## α-cristobalite SiO2(101) with 4.9 single silanols per nm², surface O atom (bonded to Si, and to Si of the adsorbate; 0.3 Å below the adsorbate-free surface's top heavy atom) beside the adsorbed product of the step O-SiH3* + O3 → O-SiH2(OOOH)* (earlier: SiH3(NiPr2) binds at O-H and loses NiPr2 as HNiPr2), coverage 0.61 per nm²
PBEsol ΔSCF on r2SCAN+rVV10 geometries results
remark: its lab check passed, but had no case like this; the product may have lower forms
O 1s XPS binding energy referred to the vacuum level of the surface before adsorption and calibrated to a single measured peak: 538.05 eV
XPS chemical shift of O 1s from the substrate component: 0.11 eV

## hydroxyl-covered (0001) face of alpha-Al₂O₃ bearing 15.3 bridged OH groups per square nanometre, surface O atom (bonded to H and Al, and to Mo of the adsorbate; donating an H bond to O; 0.5 Å above the adsorbate-free surface's top heavy atom) beside intact adsorbed MoF6, surface coverage 0.73 nm⁻²
PBEsol ΔSCF on r2SCAN+rVV10 geometries results
remark: its lab check passed, but had no case like this; a bond of the surface opens; less sure, as electrons probably drifted into a level that the hole pulls down
O 1s XPS binding energy referred to the vacuum level of the surface before adsorption and calibrated to a single measured peak: 536.29 eV
XPS chemical shift of O 1s from the substrate component: 1.95 eV

## amorphous HfO₂ bearing 6.7 OH groups per square nanometer, surface O atom (bonded to 2 H and Hf; donating an H bond to O, donating an H bond to S; 0.3 Å above the adsorbate-free surface's top heavy atom) beside reacted SOCl2 (split into ClO2S (with O from the slab, on Hf) and Cl (on Hf)), surface coverage 0.84 nm⁻²
r2SCAN ΔSCF on r2SCAN+rVV10 geometries results
remark: its lab check passed, but had no case like this; one small patch, and a learned potential made the glass; other products may be lower
O 1s XPS binding energy referred to the vacuum level of the surface before adsorption and calibrated to a single measured peak: 538.37 eV
XPS chemical shift of O 1s from the substrate component: 4.02 eV
initial-state contribution to the O 1s core-level shift relative to the substrate peak: 2.13 eV
relaxation contribution to the O 1s chemical shift with respect to the substrate peak: 1.89 eV